AlB3N4 (No. 215) | AM05+SOC | electron band mass 0.40 m_e
α-trilithium antimonide | BLYP+D3(BJ) | electron band mass 0.28 m_e